sodium hydrogen fluoride (space group Pnnm), neutral point defect V_H, 32-atom cell, chemical potentials of the pure elements | DFT-r2SCAN | formation energy: 3.75 eV
AgAuSn (space group F4̄3m), neutral point defect V_Sn, 24-atom cell, chemical potentials of the pure elements | DFT-HSE06 (remark: doubtful: it includes the strain energy of another functional's geometry) | formation energy: 1.92 eV
HfFePd₆ (space group P4/mmm), neutral point defect V_Pd (next to 4 Hf and 8 Pd), 32-atom cell, chemical potentials of the pure elements | MACE-MPA-0 (machine-learned potential) | formation energy: 2.01 eV
Au₅Sn₂Sb₂ (space group C2/m), neutral point defect V_Sn, 27-atom cell, chemical potentials of the pure elements | GAM (remark: doubtful: it includes the strain energy of another functional's geometry) | formation energy: 0.17 eV
Y₃NiCu₂Al₃ (space group P31m), neutral point defect Cu_Y, 27-atom cell, chemical potentials of the pure elements | DFT-HSE06 (remark: doubtful: it includes the strain energy of another functional's geometry) | formation energy: 2.20 eV
RbAuZnS₂ (space group Cmme), neutral point defect Au_S, 30-atom cell, chemical potentials of the pure elements | DFT (LDA) (remark: doubtful: it includes the strain energy of another functional's geometry) | formation energy: 3.84 eV
Pb2Cd6Se5Te3 (space group P1), neutral Se-on-Pb antisite (next to 4 Se and 1 Te), 32-atom cell, from the pure elements | r2SCAN+SOC (remark: doubtful: it includes the strain energy of another functional's geometry) | formation energy: 1.45 eV
ordered Cs₀.₇₅K₀.₂₅Cl (space group Cmmm), neutral point defect V_Cs (site 2 of 2), 32-atom cell, chemical potentials of the pure elements | PET-OMat-S (machine-learned potential) | formation energy: 3.20 eV
Ga₃BAs₄ (space group P3m1), neutral point defect Hᵢ, 32-atom cell, chemical potentials of the pure elements | PET-OMat-S (machine-learned potential) | formation energy: -0.07 eV
V₂Ti₂MoC₅ (space group R3m), neutral point defect v_C (site 2 of 5), 40-atom cell, chemical potentials of the pure elements | DFT-PBEsol | formation energy: 0.01 eV
Ga5NAs4 (space group Imm2), neutral As vacancy (site 1 of 2), 30-atom cell, from the pure elements | PET-OMat-S (machine-learned potential) | formation energy: 2.26 eV
HfSn₂S₃Se₃, neutral point defect V_S (next to 1 Hf and 2 Sn) in a sheet, 27-atom cell, chemical potentials of the pure elements | DFT-r2SCAN | formation energy: 2.18 eV
Ca₃MgO₄ (space group Pmmm), neutral point defect V_Mg, 32-atom cell, chemical potentials of the pure elements | DFT-r2SCAN | formation energy: 7.85 eV
ordered Zr₀.₅Ti₀.₅Se₂ (space group C2/m), neutral point defect V_Se (next to 2 Ti and 1 Zr), 36-atom cell, chemical potentials of the pure elements | rVV10 | formation energy: 1.83 eV
Sc6In2N (space group Fm-3m), neutral Kr interstitial, 36-atom cell, from the pure elements | PET-OMAD-S (machine-learned potential) | formation energy: 5.85 eV
YAuO2 (space group P63/mmc), neutral O vacancy, 32-atom cell, from the pure elements | DFT-PBEsol | formation energy: 3.77 eV